Computed values

Crystal, Space group, Theory, High-frequency dielectric constant used as input to AMSET
MgHg3Te4, P-43m, perturbation theory (r2SCAN), 10.7